Computed values

1. C2HfU (space group #166): r²SCAN mass density 13.11 g/cc, crystal binding energy relative to isolated atoms 7.42 eV/atom, DOS(E_F) 0.557 per eV per atom
2. BaO6SnZr2 (space group #160): r²SCAN+rVV10 mass density 6.02 g/cc, decomposition energy ΔE_d (compound minus competing phases) 105 meV atom⁻¹, crystal binding energy relative to isolated atoms 6.65 eV/atom
3. Cu2Ge (space group P4/nmm): GGA-PBEsol mass density 8.28 g/cc, DOS(E_F) 0.34 per eV per atom
4. Be2F6KLi (space group #88): r²SCAN+rVV10 mass density 2.31 g/cc, decomposition energy ΔE_d (compound minus competing phases) 12 meV atom⁻¹, crystal binding energy relative to isolated atoms 4.96 eV/atom